YAuGe (space group P63mc) by r2SCAN meta-GGA (remark: doubtful) => density of states within about 0.2 eV of the Fermi level 0.108 states/eV per atom
CrB-type VB(001) slab, thickness t = 10.4 Å by DFT (PBEsol) => density of states within about 0.2 eV of the Fermi level 0.478 states/eV per atom
LaIr2As2(110) slab (space group P4/nmm), thickness t = 8.7 Å by PW91 => density of states within about 0.2 eV of the Fermi level 0.528 states/eV per atom
D022 VPt3 (space group I4/mmm) by r2SCAN meta-GGA => density of states within about 0.2 eV of the Fermi level 0.748 states/eV per atom, mean Fermi velocity 3.980 10⁵ m/s, spin polarisation near the Fermi level 41.97 %, largest spin moment on one atom 1.230 μB; vs measured: VPt3 (phase not stated): ordered moment = 1 μB (for V, 1.7 K, atomically ordered)
Ta2VC3(110) slab (space group I4/mmm), thickness t = 6.5 Å by DFT (PBE) => density of states within about 0.2 eV of the Fermi level 0.524 states/eV per atom
LiGeSi(11-20) slab (space group R3m), thickness t = 11.6 Å by r2SCAN+D3(BJ)-ATM => density of states within about 0.2 eV of the Fermi level 0.298 states/eV per atom
rock-salt TaC (space group Fm-3m) by MS2 => density of states within about 0.2 eV of the Fermi level 0.306 states/eV per atom, mean Fermi velocity 9.841 10⁵ m/s
PdGe, (001) film, about 10 Å thick, with Si for the outermost Ge by r2SCAN+rVV10 (remark: doubtful) => density of states within about 0.2 eV of the Fermi level 0.538 states/eV per atom
NbW2(100) slab (space group I4/mmm), thickness t = 6.4 Å by DFT (PBE) => density of states within about 0.2 eV of the Fermi level 0.929 states/eV per atom
ReFe3(0001) slab (space group P6_3/mmc), thickness t = 6.1 Å by DFT (PBEsol) (remark: doubtful) => density of states within about 0.2 eV of the Fermi level 1.048 states/eV per atom, spin polarisation near the Fermi level -30.57 %, largest spin moment on one atom 2.056 μB
Fe2CoNi(010) slab (space group Cm), thickness t = 7.5 Å by DFT-LDA => density of states within about 0.2 eV of the Fermi level 1.036 states/eV per atom, spin polarisation near the Fermi level -70.38 %, largest spin moment on one atom 2.970 μB
Ru, (0001) surface slab, about 9 Å thick, with palladium in place of the outermost ruthenium by DFT (PBE) => density of states within about 0.2 eV of the Fermi level 1.094 states/eV per atom
β-SrSi2(110) slab (space group I4_1/amd), thickness t = 14.0 Å by r2SCAN+D4 => density of states within about 0.2 eV of the Fermi level 0.320 states/eV per atom
CoFe(010) slab (space group Cmmm), thickness t = 4.0 Å by DFT (PBEsol) => density of states within about 0.2 eV of the Fermi level 0.867 states/eV per atom, spin polarisation near the Fermi level -57.85 %, largest spin moment on one atom 2.796 μB
hcp Al(10-10) slab (space group P6_3/mmc), thickness t = 9.8 Å by DFT (PBEsol) => density of states within about 0.2 eV of the Fermi level 0.457 states/eV per atom
SrMg(110) slab (space group Pm-3m), thickness t = 17.8 Å by DFT-LDA => density of states within about 0.2 eV of the Fermi level 1.000 states/eV per atom
TaWSi4(010) slab (space group Cmmm), thickness t = 8.0 Å by r2SCAN meta-GGA => density of states within about 0.2 eV of the Fermi level 0.329 states/eV per atom
YTi2Ga4(101) slab (space group I4/mmm), thickness t = 8.3 Å by optB88-vdW => density of states within about 0.2 eV of the Fermi level 0.763 states/eV per atom
KVSe2(001) slab (space group C2/c), thickness t = 10.4 Å by DFT (PBE) => density of states within about 0.2 eV of the Fermi level 0.831 states/eV per atom
TiS (space group P-6m2), (11-20) surface, 8.1 Å film by DFT (PBE) => density of states within about 0.2 eV of the Fermi level 0.920 states/eV per atom
Heusler TiRu2Al (space group Fm-3m), (110) surface, 17.0 Å film by r2SCAN+SOC => density of states within about 0.2 eV of the Fermi level 0.713 states/eV per atom
NbC (space group P63/mmc), (11-20) surface, 4.7 Å film by r2SCAN meta-GGA => density of states within about 0.2 eV of the Fermi level 0.412 states/eV per atom
NiRhCuAl(110) slab (space group Pmm2), thickness t = 8.6 Å by r2SCAN meta-GGA => density of states within about 0.2 eV of the Fermi level 0.809 states/eV per atom
Sr2Pt2Cd(100) slab (space group Immm), thickness t = 9.1 Å by r2SCAN meta-GGA => density of states within about 0.2 eV of the Fermi level 0.446 states/eV per atom
δ′-NbN (space group P6_3/mmc) by r2SCAN+rVV10 => density of states within about 0.2 eV of the Fermi level 0.180 states/eV per atom, mean Fermi velocity 4.551 10⁵ m/s
LaAu(010) slab (space group Cmcm), thickness t = 22.7 Å by r2SCAN meta-GGA => density of states within about 0.2 eV of the Fermi level 0.775 states/eV per atom
Co (space group Fm-3m), (110) surface, 8.6 Å film by WC => density of states within about 0.2 eV of the Fermi level 1.117 states/eV per atom, spin polarisation near the Fermi level -69.93 %, largest spin moment on one atom 1.832 μB
WGeSi(110) slab (space group P4/mmm), thickness t = 4.6 Å by DFT (PBEsol) (remark: doubtful) => density of states within about 0.2 eV of the Fermi level 0.650 states/eV per atom
SnGeSb2 (space group R3m) by DFT (PBE) => density of states within about 0.2 eV of the Fermi level 0.387 states/eV per atom
HfNbSe4 (space group P2/m), two-dimensional structure, 1 ML by DFT-LDA => density of states within about 0.2 eV of the Fermi level 0.423 states/eV per atom
TiRh (space group P-6m2), (11-20) surface, 10.0 Å film by revPBE => density of states within about 0.2 eV of the Fermi level 1.270 states/eV per atom
PtGa, (110) surface slab, about 10 Å thick, with aluminum in place of the outermost gallium by DFT (PBEsol) => density of states within about 0.2 eV of the Fermi level 0.381 states/eV per atom